Task: estimate the HSE06 result for a neutral In vacancy in ScIn2AlN4 (Amm2) (32-atom cell, from the pure elements) (remark: doubtful: it includes the strain energy of another functional's geometry).
Answer: formation energy 6.2 eV

Q: What does r2SCAN give for the neutral point defect N_i in Pt2Pd5Al (No. 55) (relative to the pure elements, supercell of 32 atoms)?
A: The formation energy is 1.9 eV.

Task: estimate the HSE06 result for the neutral point defect V_O (next to 2 Hf and 2 Zn) in Zn2HfO4 (No. 74) (relative to the pure elements, supercell of 28 atoms) (remark: doubtful: it includes the strain energy of another functional's geometry).
Answer: formation energy 5.6 eV

Task: estimate the r2SCAN+D3(BJ) result for the neutral point defect K_Na (site 2 of 2) in KNa2AsI6 (No. 146) (relative to the pure elements, supercell of 40 atoms).
Answer: formation energy -0.3 eV

Q: What does r2SCAN+SOC give for the neutral point defect V_Sn in Hf3SnN2 (No. 194) (relative to the pure elements, supercell of 36 atoms) (remark: doubtful: it includes the strain energy of another functional's geometry)?
A: The formation energy is 1.9 eV.

Task: estimate the PBEsol+D3(BJ) result for a neutral In-on-Ga antisite (site 2 of 2) in InGa2P3 (Pmn21) (24-atom cell, from the pure elements) (remark: doubtful: it includes the strain energy of another functional's geometry).
Answer: formation energy 0.4 eV

Task: estimate the HSE06 result for the neutral point defect V_Fe (next to 2 Co, 2 Fe, 6 Ni and 2 Pt) in Fe3CoPtNi3 (No. 69) (relative to the pure elements, supercell of 32 atoms) (remark: doubtful: it includes the strain energy of another functional's geometry).
Answer: formation energy 1.5 eV

Task: estimate the MACE-MPA-0 (machine-learned potential) result for a neutral In vacancy (14-fold site) in SrMg4In8 (C2/m) (26-atom cell, from the pure elements).
Answer: formation energy 0.6 eV

Task: estimate the SevenNet-l3i5 (machine-learned potential) result for the neutral point defect Mg_Al in Mg2Ir5AlB2 (No. 127) (relative to the pure elements, supercell of 40 atoms).
Answer: formation energy 1.5 eV

Task: estimate the HSE06 result for the neutral point defect V_Ga (next to 8 Ga and 4 Sc) in ScHfGa6 (No. 123) (relative to the pure elements, supercell of 32 atoms) (remark: doubtful: it includes the strain energy of another functional's geometry).
Answer: formation energy 0.6 eV

Task: estimate the PBEsol result for a neutral Se-on-Pt antisite in a sheet of MnPt2Se6 (27-atom cell, from the pure elements).
Answer: formation energy 1.4 eV

Q: What does PBEsol give for neutral vanadium on the cobalt site in V2Mn3CoSi2 (No. 160) (relative to the pure elements, supercell of 32 atoms)?
A: The formation energy is 0.8 eV.

Task: estimate the PET-OMat-S (machine-learned potential) result for the neutral point defect v_V in VRhSb (No. 216) (relative to the pure elements, supercell of 24 atoms).
Answer: formation energy 0.3 eV

Q: What does SevenNet-0+D3(BJ) (machine-learned potential) give for a neutral Ge vacancy in ZrTiGe2Te2 (P4mm) (24-atom cell, from the pure elements)?
A: The formation energy is 1.5 eV.

Q: What does r2SCAN give for the neutral point defect V_Sc (site 1 of 2) in Sc2Se3 (scandium sesquiselenide) (No. 15) (in the selenium-rich limit, using a cell of 30 atoms)?
A: The formation energy is 2.7 eV.

Task: estimate the SevenNet-l3i5 (machine-learned potential) result for the neutral point defect O_i in Pm2O3 (promethium sesquioxide) (No. 164) (in the promethium-rich limit, using a cell of 30 atoms).
Answer: formation energy 7.1 eV

Task: estimate the MACE-MPA-0 (machine-learned potential) result for the neutral point defect V_Ga (site 1 of 3) in Sr2Au3Ga4Bi (No. 115) (relative to the pure elements, supercell of 30 atoms).
Answer: formation energy 1.0 eV

Task: estimate the PET-OMAD-S (machine-learned potential) result for the neutral point defect In_Ga (next to 3 As and 1 Sb) in In2Ga3As3Sb2 (No. 8) (relative to the pure elements, supercell of 30 atoms).
Answer: formation energy 0.2 eV

Q: What does BEEF-vdW give for a neutral In-on-Cu antisite (site 3 of 3) in MgCu9In2 (C2/m) (36-atom cell, from the pure elements) (remark: doubtful: it includes the strain energy of another functional's geometry)?
A: The formation energy is 1.0 eV.

Q: What does LDA give for a neutral S interstitial in Sc6S5 (C2/m) (33-atom cell, S-rich) (remark: doubtful: it includes the strain energy of another functional's geometry)?
A: The formation energy is -4.4 eV.

Task: estimate the PET-OMat-S (machine-learned potential) result for the neutral point defect P_Al (site 2 of 2) in InGa2Al3P6 (No. 115) (relative to the pure elements, supercell of 24 atoms).
Answer: formation energy 2.9 eV

Task: estimate the mBEEF result for the neutral point defect V_Cs (10-fold site) in Cs3PdH5 (No. 127) (relative to the pure elements, supercell of 36 atoms) (remark: doubtful: it includes the strain energy of another functional's geometry).
Answer: formation energy 3.0 eV

Q: What does MACE-MPA-0 (machine-learned potential) give for the neutral point defect V_Ti in Ti2Pt9Ge (No. 123) (relative to the pure elements, supercell of 24 atoms)?
A: The formation energy is 3.8 eV.

Q: What does HSE06 give for the neutral point defect In_Ga (site 1 of 3) in In2Ga3P4As (No. 8) (relative to the pure elements, supercell of 30 atoms) (remark: doubtful: it includes the strain energy of another functional's geometry)?
A: The formation energy is 0.3 eV.

Task: estimate the r2SCAN result for neutral vanadium on the silver site in SrAgVTe3 (No. 11) (relative to the pure elements, supercell of 24 atoms).
Answer: formation energy -0.5 eV

Q: What does HSE06 give for the neutral point defect O_i in Ba2BiTaO6 (No. 148) (relative to the pure elements, supercell of 40 atoms) (remark: doubtful: it includes the strain energy of another functional's geometry)?
A: The formation energy is 0.8 eV.

Q: What does r2SCAN give for the neutral point defect Mg_Pd in BaMgPdZn (No. 160) (relative to the pure elements, supercell of 32 atoms)?
A: The formation energy is 1.8 eV.

Task: estimate the HSE06 result for a neutral La vacancy (next to 4 La and 12 Ni) in La3Ni8Au (Cm) (36-atom cell, from the pure elements) (remark: doubtful: it includes the strain energy of another functional's geometry).
Answer: formation energy 1.4 eV

Task: estimate the HSE06 result for the neutral point defect Ca_Se (next to 3 Ca, 2 Sr and 1 Y) in SrCa2YSe4 (No. 10) (relative to the pure elements, supercell of 32 atoms) (remark: doubtful: it includes the strain energy of another functional's geometry).
Answer: formation energy 8.2 eV

Q: What does optPBE-vdW give for the neutral point defect H_i in Hf5Sb3 (No. 69) (in the hafnium-rich limit, using a cell of 32 atoms) (remark: doubtful: it includes the strain energy of another functional's geometry)?
A: The formation energy is -0.5 eV.

Q: What does PBEsol give for the neutral point defect Ar_i in Mg14AlSn (No. 38) (relative to the pure elements, supercell of 32 atoms)?
A: The formation energy is 4.3 eV.

Task: estimate the LDA result for the neutral point defect V_Te in Hg2STe (No. 122) (relative to the pure elements, supercell of 32 atoms) (remark: doubtful: it includes the strain energy of another functional's geometry).
Answer: formation energy 1.7 eV